We ran r2SCAN+rVV10 on nitrogen-doped t-HfO<sub>2</sub> (P42/nmc), anion-site dopant fraction 3.12%, compensating oxygen-vacancy fraction 1.56% of O sites (lattice-matched to the (001) plane of the polar phase at 0% biaxial strain, in its own lowest-energy orientation, Hf<sub>32</sub>O<sub>61</sub>N<sub>2</sub> supercell) (remark: the tetragonal cell is distorted, and is tetragonal only on average) and found that its mean Born effective charge of Hf is 5.17 e, its mean Born effective charge of O is -2.60 e and its mean Born effective charge of N is -3.23 e.
We ran r2SCAN+rVV10 on t-Hf<sub>0.5</sub>Zr<sub>0.5</sub>O<sub>2</sub> (P42/nmc) co-doped on the anion sublattice with 3.12% N and 3.12% F (0 GPa, Hf<sub>16</sub>Zr<sub>16</sub>O<sub>60</sub>N<sub>2</sub>F<sub>2</sub> quasirandom supercell, single configuration) (remark: the tetragonal cell is distorted, and is tetragonal only on average) and found that its mean Born effective charge of Hf is 5.23 e, its mean Born effective charge of Zr is 5.34 e, its mean Born effective charge of O is -2.66 e, its mean Born effective charge of F is -1.60 e and its mean Born effective charge of N is -3.20 e.